First-principles data

Calculations on Ni3WO6 (R3) with DFT (PBEsol) (remark: doubtful) yield a conduction-band effective mass of 2.19 mₑ.

Calculations on TaNbO5 (Pm) (-1.5% uniaxial strain along [100]) with DFT (PBEsol) (remark: doubtful) yield a conduction-band effective mass of 0.47 mₑ.

Calculations on BaSnHfTiO6 (F-43m) with DFT (PBE) (remark: doubtful) yield a conduction-band effective mass of 0.74 mₑ.

Calculations on Sc5InN6 (C2/m) with DFT (PBE) yield a conduction-band effective mass of 0.42 mₑ.

Calculations on Al2SbAs (P-4m2) with DFT (r2SCAN) yield a conduction-band effective mass of 0.18 mₑ.

With DFT (LDA), we obtain for La2ScAlO6 (C2/m) a conduction-band effective mass of 0.89 mₑ.

Calculations on HfSiC2 (P3m1, trigonal) (ε_[0001] = +2%, uniaxial) with DFT (PBE) (remark: doubtful) yield a conduction-band effective mass of 0.37 mₑ.

With LAK, we obtain for SnSi4C5 (R3m, rhombohedral) a conduction-band effective mass of 0.40 mₑ.

Calculations on ZnSnO2 (P4mm, tetragonal) with LDA+U yield a conduction-band effective mass of 0.34 mₑ.

With AM05, we obtain for ScInAl2N4 (P4/mmm) (remark: doubtful) a conduction-band effective mass of 0.26 mₑ.

With SCAN, we obtain for Mg4GeSiO8 (F-43m) a conduction-band effective mass of 0.38 mₑ.

With DFT (PBEsol), we obtain for sodium chromite (C2/m, monoclinic) ((001) plane strained biaxially by -4.5%, remaining dimensions unchanged) a conduction-band effective mass of 1.50 mₑ.

Calculations on Pb2SnI6 (P3m1, trigonal) (+1.5% biaxial strain parallel to (0001)) with MS2 yield a conduction-band effective mass of 0.42 mₑ.

With PBE+D3, we obtain for Ba2CaAs2 (Cmc21, orthorhombic) a conduction-band effective mass of 0.37 mₑ.

With DFT (LDA), we obtain for Ge4SSe2Te (Pm, monoclinic) (+4.5% uniaxial deformation along [010], cell otherwise fixed) a conduction-band effective mass of 0.23 mₑ.

With DFT (PBEsol), we obtain for RbCuTiN2 (P-4m2, tetragonal) (ε_[100] = -1.5%, uniaxial) a conduction-band effective mass of 0.42 mₑ.

Calculations on Li2MnCl4 (Fmmm, orthorhombic) (-1.5% biaxial strain parallel to (001)) with DFT (PBEsol) (remark: doubtful) yield a conduction-band effective mass of 6.36 mₑ.

With DFT (PBEsol), we obtain for CuSc2Al3O8 (P1, triclinic) a conduction-band effective mass of 0.50 mₑ.

Calculations on GaAl2P3 (P3m1) (on the lattice of GaAl2As3) with DFT (PBE) yield a conduction-band effective mass of 0.11 mₑ.

With revTPSS, we obtain for rutile tin dioxide (-1.6% biaxial strain parallel to (001)) a conduction-band effective mass of 0.18 mₑ. Measurements on unstrained SnO2 (P42/mnm) find an electron mass of 0.3 m_e (density-of-states).

Calculations on Ga3LuO6 (R3, rhombohedral) with revPBE yield a conduction-band effective mass of 0.25 mₑ.

Calculations on GaAl3O6 (Cm) with DFT (PBEsol) yield a conduction-band effective mass of 0.34 mₑ.

With DFT (PBEsol), we obtain for titanium orthosilicate (Pmn21, orthorhombic) (at the lattice parameters of SnSiO4) a conduction-band effective mass of 1.63 mₑ.

Calculations on MgSnO2 (P21/m, monoclinic) (+1% uniaxial deformation along [010], cell otherwise fixed) with revPBE+D3(BJ) yield a conduction-band effective mass of 0.62 mₑ.